Computed values

compound, space group, system, method, result
Si, Pm-3m, started as Pm-3m, LAK, density of states N(E) averaged over approximately E_F ± 0.4 eV 0.408 states/eV per atom
ZrWN₂, P6̄, -, DFT-PBEsol, density of states N(E) averaged over approximately E_F ± 0.4 eV 0.164 states/eV per atom
V₂WMoS₈, P6̄m2, "+1.5% (0001) biaxial strain, out-of-plane dimension fixed", RPBE, density of states N(E) averaged over approximately E_F ± 0.4 eV 0.254 states/eV per atom; near-E_F spin polarization -25.91 %; largest on-site spin moment 0.759 μB
TiTa₅Ru₆, P2/m, P = 6 GPa, TPSS, density of states N(E) averaged over approximately E_F ± 0.4 eV 0.594 states/eV per atom
HfNbTi2O8, Pmmm, "-3.6% biaxial strain in the (001) plane, other dimensions held", DFT-r2SCAN, density of states N(E) averaged over approximately E_F ± 0.4 eV 0.340 states/eV per atom; E_strain 66.64 meV atom⁻¹; mean in-plane normal stress in the tension-positive convention -28.14 GPa
AuAg₉In₂, Cmmm, -, DFT-r2SCAN, density of states N(E) averaged over approximately E_F ± 0.4 eV 0.277 states/eV per atom
La₃Ir₈Ag, R3m, biaxially strained by -0.75% in the (0001) plane, DFT-PBE, density of states N(E) averaged over approximately E_F ± 0.4 eV 0.749 states/eV per atom
Fe₂WMoO₈, P2, biaxially strained by +0.8% in the (010) plane, DFT-PBE, density of states N(E) averaged over approximately E_F ± 0.4 eV 0.478 states/eV per atom; near-E_F spin polarization -99.50 %; largest on-site spin moment 3.624 μB; E_strain 0.932 meV atom⁻¹; mean in-plane normal stress in the tension-positive convention 1.841 GPa